ordered In$_{1.25}$Al$_{0.75}$NSb (R3m) was studied in PET-OMat-S (machine-learned potential), where its enthalpy of formation equals -0.02 eV per atom.
Within DFT-PBEsol, W$_{2}$NiAl$_{3}$ (R$\bar{3}$m) is found to have an enthalpy of formation of -0.26 eV per atom.
Zr$_{2}$Cd$_{3}$ (P4/nmm) was studied in DFT (LDA) (remark: doubtful: it includes the strain energy of another functional's geometry), where its enthalpy of formation equals -0.14 eV per atom.
Within DFT-PBEsol, ordered BeCd$_{0.5}$Zn$_{0.5}$S$_{2}$ (P3m1) is found to have an enthalpy of formation of -0.82 eV per atom.